DFT results

Crystal & Symmetry & Case & Functional & Remark & Result \\
\hline
Co3Ga4 & R-3m & Fe substitutional on Co (11-fold site), 1 out of 12 & r²SCAN & doubtful: the cells may be in different spin or electronic states, so their differences needn't come from the stated change & electronic density of states near the Fermi level (within about 0.4 eV) 0.622 states/eV per atom \\
Sc2SiBr2 & C2/m & - & vdW-DF-C09 & - & electronic density of states near the Fermi level (within about 0.4 eV) 0.256 states/eV per atom \\
Ti4RhCo & P4/mmm & neutral Rh vacancy, 24-atom cell, from the pure elements & r²SCAN & doubtful & defect formation enthalpy ΔHf 2.96 eV \\
Cu3Al4(11-20) & R-3m & t_film = 5.6 Å & PBEsol & - & electronic density of states near the Fermi level (within about 0.2 eV) 0.411 states/eV per atom \\